Computed values

| Crystal | System | Functional | Remark | Result |
|---|---|---|---|---|
| In-Zn-O in the amorphous phase (In:Zn at. ratio 1:3) | Zn atom (bonded to 5 O; to 4 O without the defect; 3.35 Å from the defect) at interstitial H (charge +1; as a hydroxyl; nearest metals Zn at 2.4 Å, Zn at 2.5 Å, Zn at 2.7 Å, In at 2.8 Å and Zn at 3.0 Å) | r2SCAN meta-GGA | such values missed their lab check; a learned potential made the glass | ⁶⁷Zn C_Q -22.7 MHz; quadrupolar asymmetry parameter η_Q 0.61 |
| Ga-Zn-O in the amorphous phase (Ga:Zn at. ratio 1:5) | Zn atom (bonded to 4 O; 2.57 Å from the defect) at an O vacancy holding one H (charge -1; as H on metal; the missing O was bonded to 1 Ga and 3 Zn; nearest metals Ga at 1.6 Å, Zn at 1.7 Å, Zn at 2.1 Å, Zn at 2.2 Å and Zn at 3.0 Å) | HSE06 on r²SCAN geometries | such values missed their lab check; a learned potential made the glass; it may ionize in a larger cell; metals trap two of the electrons, and in HSE06 such forms are almost never as stable as charge +1; the sign means little, as η is near 1 | ⁶⁷Zn C_Q 18.3 MHz |
| Ga-Zn-O in the amorphous phase (Ga:Zn at. ratio 1:2) | Zn atom (with a share of the trapped electrons; neighbours O at 1.97, 2.05 and 2.22 Å; nearest metal Zn at 2.34 Å; 2.39 Å from the defect) at interstitial H (charge -1; as a hydroxyl; nearest metals Zn at 2.2 Å, Zn at 2.4 Å, Zn at 2.4 Å, Zn at 2.4 Å and Zn at 2.7 Å) | r2SCAN meta-GGA | such values missed their lab check; a learned potential made the glass; metals trap two of the electrons, and in HSE06 such forms are almost never as stable as charge +1; includes a lasting rearrangement of the glass; the sign means little, as η is near 1 | ⁶⁷Zn C_Q 25.9 MHz; quadrupolar asymmetry parameter η_Q 0.88 |
| In-Zn-O in the amorphous phase (In:Zn at. ratio 1:2) | Zn atom (bonded to 4 O at 1.97 to 2.07 Å), quenched sample no. 4, free of defects | HSE06 on r²SCAN geometries | such values missed their lab check; a learned potential made the glass | ⁶⁷Zn C_Q 25.7 MHz |
| In-Ga-Zn oxide (amorphous, 1:3:6 metal atomic ratio) | Zn atom (bonded to 4 O; 3.86 Å from the defect) at interstitial H (charge -1; as H on metal; nearest metals Zn at 1.6 Å, Zn at 1.8 Å, Ga at 2.5 Å, Zn at 3.1 Å and Zn at 3.3 Å) | HSE06 on r²SCAN geometries | such values missed their lab check; a learned potential made the glass; usually not the lowest form at this charge | ⁶⁷Zn C_Q -18.1 MHz |
| Ga-Zn-O in the amorphous phase (Ga:Zn at. ratio 1:1) | Zn atom (bonded to 4 O; 3.02 Å from the defect) at an O vacancy (charge 0; the missing O was bonded to 1 Ga and 3 Zn; nearest metals Zn at 1.6 Å, Ga at 1.6 Å, Zn at 1.8 Å, Ga at 3.0 Å and Zn at 3.0 Å) | r2SCAN meta-GGA | such values missed their lab check; a learned potential made the glass | ⁶⁷Zn C_Q 23.5 MHz; quadrupolar asymmetry parameter η_Q 0.67 |